First-principles data

HSE12s+SOC predicts that rhombohedral RuPt2Al4 in R-3m has a density of states within about 0.2 eV of the Fermi level of 0.217 states/eV per atom. vdW-DF2 predicts that moncheite (PtTe2) has a density of states within about 0.2 eV of the Fermi level of 0.442 states/eV per atom. HSEsol gives tetragonal TiNbMoSi5 in P4/mmm a density of states within about 0.2 eV of the Fermi level of 0.503 states/eV per atom. GGA-PBEsol predicts that rhombohedral BaCu2Sn in R-3m has a density of states within about 0.2 eV of the Fermi level of 0.397 states/eV per atom, a mean Fermi velocity of 5.962 10⁵ m/s, a shear modulus (Hill average) of 24.35 GPa, a Young's modulus (Hill average) of 63.32 GPa, an elastic constant C11 of 118.7 GPa and an elastic constant C12 of 54.57 GPa. HSE06 predicts that rhombohedral Ca2Mg3Zn in R-3m has a density of states within about 0.2 eV of the Fermi level of 0.598 states/eV per atom. MS-PBEl gives hexagonal CaPt3B2 in P6/mmm a density of states within about 0.2 eV of the Fermi level of 0.268 states/eV per atom. r2SCAN+D3(BJ) predicts that rhombohedral TaS2 in R-3m ((0001) biaxial strain, ε = -0.8%) has a density of states within about 0.2 eV of the Fermi level of 0.478 states/eV per atom, a mean Fermi velocity of 5.485 10⁵ m/s, an energy relative to the unstrained cell of 1.592 meV/atom and a mean in-plane stress, positive in tension of -1.723 GPa. HSE06 predicts that tetragonal SrRhAl4Si2 in P4/mmm has a density of states within about 0.2 eV of the Fermi level of 0.153 states/eV per atom. r²SCAN predicts that tetragonal TaCuZn2 in P4/mmm has a density of states within about 0.2 eV of the Fermi level of 0.356 states/eV per atom, a mean Fermi velocity of 7.000 10⁵ m/s, a Drude plasma energy (mean over directions) of 6.267 eV, a Drude plasma energy (in the basal plane) of 6.789 eV, a Drude plasma energy (along c) of 5.064 eV and a resistivity times mean free path, ρλ (mean over directions) of 10.31 10⁻¹⁶ Ω m². When unstrained MnPd2In (cubic, Fm-3m) is measured, the ordered moment is 4.3 μB (for Mn, 4.2 K). r²SCAN gives L21 MnPd2In ((001) biaxial strain, ε = +0.75%) a density of states within about 0.2 eV of the Fermi level of 0.410 states/eV per atom, a mean Fermi velocity of 8.558 10⁵ m/s, a spin polarisation near the Fermi level of -17.73 %, a largest spin moment on one atom of 4.314 μB, an energy relative to the unstrained cell of 0.227 meV/atom and a mean in-plane stress, positive in tension of 0.365 GPa. r²SCAN gives cubic MnCoPtAl in F-43m a density of states within about 0.2 eV of the Fermi level of 0.215 states/eV per atom, a mean Fermi velocity of 7.761 10⁵ m/s, a spin polarisation near the Fermi level of 70.44 % and a largest spin moment on one atom of 3.646 μB. GGA-PBEsol predicts that B20 PtAl in P213 (biaxially strained by +1.6% in the (111) plane, cell otherwise fixed) has a density of states within about 0.2 eV of the Fermi level of 0.216 states/eV per atom, an energy relative to the unstrained cell of 10.10 meV/atom and a mean in-plane stress, positive in tension of 6.666 GPa. GGA-PBEsol gives Sc2Zn2Sn in Cmmm a density of states within about 0.2 eV of the Fermi level of 0.873 states/eV per atom, a shear modulus (Hill average) of 47.36 GPa, a Young's modulus (Hill average) of 119.5 GPa, a Drude plasma energy (mean over directions) of 4.080 eV, a resistivity times mean free path, ρλ (mean over directions) of 12.07 10⁻¹⁶ Ω m² and a Poisson's ratio (Hill average) of 0.262. r²SCAN gives 2H-Ag ((11-20) biaxial strain, ε = -1%) a density of states within about 0.2 eV of the Fermi level of 0.266 states/eV per atom, a mean Fermi velocity of 14.27 10⁵ m/s, an energy relative to the unstrained cell of 0.822 meV/atom and a mean in-plane stress, positive in tension of -1.075 GPa. GGA-PBEsol predicts that stannite Cu2MnSnSe4 in I-42m ((001) biaxial strain, ε = +1%) has a density of states within about 0.2 eV of the Fermi level of 0.216 states/eV per atom, a spin polarisation near the Fermi level of 9.69 %, a largest spin moment on one atom of 4.025 μB, an energy relative to the unstrained cell of 0.897 meV/atom and a mean in-plane stress, positive in tension of 0.633 GPa. HSE06 gives tetragonal Ti3HfIn2 in P4/mmm a density of states within about 0.2 eV of the Fermi level of 0.580 states/eV per atom. GGA-PBEsol predicts that Ba4MgAl in P4/mmm has a density of states within about 0.2 eV of the Fermi level of 0.897 states/eV per atom, a shear modulus (Hill average) of 10.39 GPa, a Young's modulus (Hill average) of 24.96 GPa, an elastic constant C11 of 28.44 GPa, an elastic constant C12 of 9.01 GPa and an elastic constant C13 of 9.01 GPa. GGA-PBEsol gives hexagonal La2AuSi3 in P-6m2 a density of states within about 0.2 eV of the Fermi level of 0.625 states/eV per atom, a shear modulus (Hill average) of 41.73 GPa, a Young's modulus (Hill average) of 109.0 GPa, an elastic constant C11 of 147.8 GPa, an elastic constant C12 of 91.52 GPa and an elastic constant C13 of 61.85 GPa. TM predicts that monoclinic CaSrSb2As2 in Pm has a density of states within about 0.2 eV of the Fermi level of 0.267 states/eV per atom. GGA-PBEsol predicts that trigonal InGa2AsSb2 in P3m1 has a density of states within about 0.2 eV of the Fermi level of 0.081 states/eV per atom. vdW-DF2 predicts that orthorhombic NbRuPtCu in Pmmm has a density of states within about 0.2 eV of the Fermi level of 0.338 states/eV per atom and a mean Fermi velocity of 4.169 10⁵ m/s. LDA gives monoclinic ZrTa2NbSi2 in Cm a density of states within about 0.2 eV of the Fermi level of 0.631 states/eV per atom. revTPSS predicts that cubic Mg2NiAu in Fm-3m has a density of states within about 0.2 eV of the Fermi level of 0.426 states/eV per atom and a mean Fermi velocity of 8.118 10⁵ m/s. HSE03 predicts that tetragonal BaPt2Zn4 in I4/mmm has a density of states within about 0.2 eV of the Fermi level of 0.386 states/eV per atom.